Calculated properties

PET-OMat-S+D3(BJ) (machine-learned potential) predicts that a two-dimensional crystal of trigonal MoSeTe (P3̄m1) (thickness of 3 layers) has a cleavage energy of 0.59 J m-2.